Calculated properties

DFT (r2SCAN) run on BaO6SrTa2 [P4/mmm] finished: average DOS within approximately ±0.2 eV of the Fermi level = 0.244 states/eV per atom
DFT-PBEsol run on CoFe3Ni4 [P4/mmm], +1.5% shear deformation between [100] and [001] finished: average DOS within approximately ±0.2 eV of the Fermi level = 0.758 states/eV per atom, spin polarisation near the Fermi level = -45.19 %, largest single-site spin moment (m_max) = 2.508 μB, E(ε) − E(0) = 1.119 meV per atom, τ_shear = 2.230 GPa